Computed values

compound & theory & interface separation energy [J m⁻²] & shortest interatomic distance across the interface [Å] & interfacial dipole energy [eV] \\
\hline
P6$_{3}$/mmc LiO (10-12) on top of R3m RbIO$_{3}$ (11-20) & r²SCAN+rVV10 & 0.835 & 1.93 & 1.17 \\